Crystal; System; Method; Remark; Work function of the bare surface [eV]
bare Ir(111) surface; ordered monolayer of the carboxylic acid C19H38O2 (R-COOH → RCOO* + ½ H2, R = octadecyl), coverage 4.49 molecules nm⁻², 2 per surface cell; rev-vdW-DF2; not checked against measurements; 5.79